| Crystal | Functional | r_Pt–O (new bond in product 1) [angstrom] | Mayer bond order between the newly bonded Pt and O atoms in the first product | Pt Hirshfeld charge (first product) [e] | Distance between the newly bonded H and C atoms in the second product [angstrom] | BO_Mayer(H–C) of the new bond in product 2 |
|---|---|---|---|---|---|---|
| homogeneous gas-phase protolytic reaction between Pt(CH<sub>3</sub>)(OH)(CO)<sub>2</sub> and H<sub>2</sub>O producing Pt(OH)<sub>2</sub>(CO)<sub>2</sub> and CH<sub>4</sub> | ωB97X-D3(BJ) | 1.94 | 0.87 | 0.40 | 1.10 | 1.00 |